- gas-phase oxidative addition of H2S to RhCl3 to form RhH(SH)Cl3: CCSD(T)//ωB97X-D3(BJ) (remark: the same calculation in ωB97M-V missed its lab check on activation energies; a ground state's spin is unsure; a large T1 diagnostic; its basis overbinds saddles with such heavy atoms, so the barrier is probably too low) activation enthalpy at 298 K relative to the separated reactants on the triplet surface 5.6 kJ mol⁻¹
- α-cristobalite SiO2(101) surface with 4.9 single silanol groups per nm², loss peak (mostly the O-H stretch of weakly hydrogen-bonded OH bonded to Si; the lower in wavenumber of 2 such) in the infrared difference spectrum (after less before, reacting groups only, field normal to the surface, 20 cm-1 line width) of the step O-H* + InMe3 → O-InMe2* + CH4, lateral cell size 1.6 nm²: r2SCAN+rVV10 (remark: such values missed their lab check in r2SCAN+rVV10; the product may have lower forms) harm. freq. 3697 cm-1
- C on Si's site near the interface of SiO2 on 4H-SiC(11-20), 2.1 Å into the amorphous SiO2 from interface 2, at a site bonded to 4 O, Fermi level at the VBM of 4H-SiC, against graphite and Si: HSE (remark: one site in one model; includes a wider rearrangement of the stack; involves a charge that breaks a bond of the interface's own; not checked against measurements) defect formation energy in charge state -1 8.91 eV
- aqueous [TaO(C6H4NO2)(OH)3]⁻, distorted octahedral, singlet, ligand bound by 1 carboxyl O and 1 ring N; ligand, in any protonation state: picolinate: B3LYP-D4/C-PCM with no outer waters O-H bond distance (most positive H) 0.968 Å, zero-point energy 352.5 kJ mol⁻¹, CN of Ta 6
- 4H-SiC [P63mc], C on Si's site next to Mg on Si's site, 4H polytype, charge -2, on the Si site with 4 C at 1.88 to 1.89 Å, atom: C with 4 C at 1.59 to 1.71 Å, part of the defect: r²SCAN ground-state partial charge on carbon from Bader analysis 0.09 e
- fluorine incorporated in place of oxygen in an amorphous oxide of In, Ga and Zn in the atomic ratio 1:3:2: DD-PBE0 (remark: a learned potential made the glass; not checked against measurements; a lower hop is often missed; one hop doesn't show how mobile it is; the sites that gave a value needn't be typical) SD of the lowest hop barrier over sites, F hopping at charge +1 0.45 eV
- Mn-for-B substitution in a suspended h-BN monolayer: r2SCAN+rVV10 + SOC (remark: such values missed their lab check) (+/0) level relative to the valence band maximum 0.58 eV, ε(+1/0) vs. vacuum -5.46 eV, (0/-) level relative to the valence band maximum 3.18 eV, ε(0/-1) vs. vacuum -2.86 eV
- transfer of one hydrogen atom from CH3CH2I* to the surface, leaving CH3CHI*, on Mo(110) initially covered with 2.3 EtCp groups/nm², simulation cell of 1.75 nm² in the surface plane: harmonic transition-state theory on optB88-vdW//rev-vdW-DF2 (remark: the same calculation in rev-vdW-DF2 missed its lab check on clean surfaces' barriers; may be too fast, as any rise to the separated fragments isn't counted; a reactant or product has no intact minimum; further bonds break past the saddle) log₁₀ of the forward rate constant kf (s⁻¹) at 200 °C 1.1, log₁₀ of the forward rate constant kf (s⁻¹) at 300 °C 3.0, log₁₀ of the forward rate constant kf (s⁻¹) at 400 °C 4.4
- Rh(cyclo[CH2CH2CHCHCH2CHCHCH])(C5H5)/Rh(100): rev-vdW-DF2 (remark: an adsorbate's ring lies on the surface, and has nearly left its metal) nearest-neighbor distance from adsorbate Rh to surface Rh 2.60 Å, shortest C-Rh distance (adsorbate C, surface Rh) 2.10 Å, d_max(C-C) within the adsorbate 1.54 Å, length of the longest Rh-C bond within the adsorbed species 2.29 Å, intramolecular Rh–H bond length of the adsorbed species 1.90 Å, intramolecular C–H bond length of the adsorbed species 1.15 Å
- ferroelectric orthorhombic hafnium(IV) oxide, strontium incorporated on the hafnium sublattice (Sr_Hf), -1 charge state, S = 1/2, symmetry close to C1: HSE (remark: this charge is never the stable one; the electron may be partly the host's own) total spin population on the Hf atoms -0.02 electrons, total spin population on the O atoms 1.00 electrons, total spin population on the Sr atoms 0.02 electrons
- a regular Si-Si bond with added H near the interface of SiO2 on relaxed Si0.25Ge0.75(001), 0.7 Å into the Si0.25Ge0.75 from interface 2: HISS (remark: one site in one model; the passivant doesn't stay bonded at the defect; the defect moves or rebonds away from this site; its rebonding leaves an atom further out short of a bond; not checked against measurements) energy cost of removing the bound H as a free atom with EF at the conduction band edge of Si0.25Ge0.75 1.74 eV
- diamond cubic elemental silicon [Fd-3m], substitutional zinc dopant complexed with interstitial cobalt (Zn_Si–Co_i), lowest-energy structure taken separately for each charge: HSE (remark: the spin is unsure) (+/0) level relative to the valence band maximum 0.09 eV, pressure coefficient of the energy separation from the VBM up to the (+1/0) level -5 meV/GPa, linear pressure coefficient of E_CBM − ε(+1/0) -13 meV/GPa
- pristine (110) face of RuAl, ordered monolayer of the amine C8H19N (R-NH2 → RNH2*, R = octyl), 5.32 molecules/nm², 2 per cell: optB88-vdW on rev-vdW-DF2 geometries (remark: this kind of calculation missed its lab check; r2SCAN+rVV10's magnetism here may be an artefact; such changes were mostly too negative; noisy by about 0.05 eV; its size may be too small, as electrons may leak into the layer) work-function modification Δϕ due to the coating -3.15 eV
- Ga dangling bond (backed by three As) with Ge in place of the Ga near the interface of Al2O3 on In0.5Ga0.5As(110), In0.5Ga0.5As side of interface 2, the lower (110) face of In0.5Ga0.5As against Al2O3, 0.8 Å in: HSE (remark: one site in one model; this method missed its lab check) Fermi level position above the In0.5Ga0.5As VBM where the stable charge state changes between +2 and +1 0.01 eV, Fermi level position above the In0.5Ga0.5As VBM where the stable charge state changes between +1 and 0 0.20 eV
- clean W(110), surface W atom (bonded to 10 W, and to Co of the adsorbate; level with the adsorbate-free surface's top heavy atom; one of 4 alike) beside the adsorbed product of the step CoCp2 → Co(C5H5)* + C5H5*, coverage 0.88 × 10¹⁴ cm⁻²: r2SCAN on r2SCAN+rVV10 geometries (remark: the product may have lower forms) initial-state Bader charge of W (no core hole) 0.11 e, final-state partial charge on W from Bader analysis, including the charge of the core hole -0.51 e, initial-state W 4f7/2 CLS range over like atoms (max − min) 0.08 eV
- sapphire (aluminum(III) oxide), calcium incorporated on the aluminum sublattice complexed with nitrogen incorporated on the oxygen sublattice (Ca_Al–N_O), lowest-energy structure taken separately for each charge: HSE (remark: the supercell may bias an open shell's anisotropy; not checked against measurements) hydrostatic strain-induced shift in formation energy for charge state q = -1 at ΔV/V = -1.5%, with EF at the valence band maximum 366 meV, hydrostatic strain-induced shift in formation energy for charge state q = -1 at ΔV/V = +1.5%, with EF at the valence band maximum -360 meV, strain-induced shift in formation energy under -2% in-plane biaxial strain on (001), q = -1, EF = E_VBM 844 meV, strain-induced shift in formation energy under +2% in-plane biaxial strain on (001), q = -1, EF = E_VBM -1046 meV, change in defect formation energy at -1% strain under uniaxial stress along [100] for charge state -1, most favorable orientation, Fermi level at the VBM 143 meV, change in defect formation energy at +1% strain under uniaxial stress along [100] for charge state -1, most favorable orientation, Fermi level at the VBM -189 meV
- non-crystalline In–Ga–Zn oxide with [In]:[Ga]:[Zn] = 1:4:1, Zn atom (neighbours O at 1.84, 1.85 and 1.98 Å; nearest metal In at 3.07 Å; 3.83 Å from the defect) at an O vacancy (charge +2; the missing O was bonded to 1 In and 2 Ga; nearest metals Ga at 2.1 Å, In at 2.1 Å, Ga at 2.6 Å, Ga at 3.0 Å and In at 3.5 Å): r2SCAN ΔSCF (remark: not checked against measurements; a learned potential made the glass; without the cell's charged background, about 0.2 eV higher per unit of positive charge) XPS chemical shift ΔEb of the Zn 2p level relative to its mean in the defect-free film 0.69 eV
- the gas-phase protolysis Cu(dmap)2 + CH3CH(CH3)OH → Cu(CH3CH(CH3)O)(dmap) + Hdmap, Hdmap: 1-dimethylamino-2-propanol, dmap: 1-dimethylamino-2-propoxide: ωB97M-V//ωB97X-D3(BJ) (remark: this method missed its lab check on activation energies; the saddle lies below the separated products) enthalpy of activation at 298 K (doublet pathway, from separated reactants) -14.2 kJ mol⁻¹
- ZrO2 in the monoclinic P21/c phase, Y substituting on 3.12% of cation sites and H on 1.56% of anion sites, σ = 0, single SQS configuration, Zr31YO63H: r2SCAN+rVV10 (remark: not checked against measurements) K_VRH 175 GPa, shear modulus (Voigt–Reuss–Hill average) 91 GPa
- the aqueous equilibrium [Cd(C2H3O2)(H2O)5]⁺ ⇌ [Cd(C2H3O2)(OH)(H2O)3] + H2O + H⁺, ligand, in any protonation state: acetate: r2SCAN-D4/SMD//B3LYP-D4 with 12 explicit outer waters (remark: the same calculation in ωB97M-V/SMD missed its lab check; the method's mean absolute error on like measurements is 2.6 log units) pK_a at 25 °C 6.9
- N diffusion into the Ru(10-11) surface, initial state: most stable surface site, final state: most stable subsurface site down to 2.15 Å, moving atom: the most weakly adsorbed of 7 N per cell (10.6 nm⁻²), others remain adsorbed: RPBE + harmonic transition-state theory on rescaled rev-vdW-DF2 geometries and vibrations (remark: not checked against measurements; metastable, as a structure with two adatoms bonded lies lower; the highest saddle may be that of a move along the surface) log₁₀[k(200 °C)/s⁻¹] -2.3, log₁₀[k(300 °C)/s⁻¹] 0.3, log₁₀[k(400 °C)/s⁻¹] 2.2
- Re_3 cluster adsorbed on Pt(111), no reaction with the surface: r2SCAN+rVV10 (remark: this method missed its lab check; the program warned about an electronic state) energy of the non-flat (heaped or upright) geometry referenced to the flat-lying geometry 1.59 eV
- amorphous Ga-Zn oxide (Ga:Zn = 1:5), Zn atom (bonded to 4 O; 3.03 Å from the defect) at interstitial H (charge +1; as a hydroxyl; nearest metals Ga at 2.5 Å, Zn at 2.6 Å, Zn at 2.9 Å, Zn at 2.9 Å and Zn at 3.0 Å): HSE06 on r2SCAN geometries (remark: such values missed their lab check; a learned potential made the glass) C_Q(⁶⁷Zn) 24.9 MHz
- lone strontium adatom on suspended monolayer 1H-MoS2 with one oxygen dopant replacing an S atom of the upper face: RPBE on r2SCAN+rVV10 geometries (remark: not checked against measurements; assumes that the spin changes freely) top-to-bottom penetration barrier (Eb) from the as-landed adsorbed state 8.04 eV, penetration barrier from below, relative to the landing site 7.26 eV